## NaBeAs [P63/mmc], electrons
HSE06 with spin–orbit coupling results
Seebeck coefficient at 300 K and a carrier concentration of 1e+18 cm⁻³: -586 uV/K
Seebeck coefficient at 300 K and a carrier concentration of 1e+19 cm⁻³: -389 uV/K
Seebeck coefficient at 300 K and a carrier concentration of 1e+20 cm⁻³: -201 uV/K
Seebeck coefficient at 300 K and a carrier concentration of 1e+21 cm⁻³: -71 uV/K

## Te<sub>3</sub>SeO<sub>8</sub> [P-1], holes
HSE06 with spin–orbit coupling results
Seebeck coefficient at 300 K and a carrier concentration of 1e+18 cm⁻³: 656 uV/K
Seebeck coefficient at 300 K and a carrier concentration of 1e+19 cm⁻³: 458 uV/K
Seebeck coefficient at 300 K and a carrier concentration of 1e+20 cm⁻³: 261 uV/K
Seebeck coefficient at 300 K and a carrier concentration of 1e+21 cm⁻³: 78 uV/K